[r2SCAN] Ba2SmOsO6 in Fm-3m, cubic: mass density = 7.76 g cm⁻³, signed distance to the hull of all other phases (positive above) = -75 meV/atom
[r2SCANh] BeScON in Pca21, orthorhombic: heat of formation = -2.50 eV per atom
[r2SCAN] Nb2CS in Pmmn, orthorhombic, spin-restricted: average volume per atom = 14.2 A^3/atom
[PBEsol] Ti2Co3CuGa2 in P42/mcm: mass density = 8.08 g cm⁻³, signed distance to the hull of all other phases (positive above) = 20 meV/atom, DOS(E_F) = 0.52 per eV per atom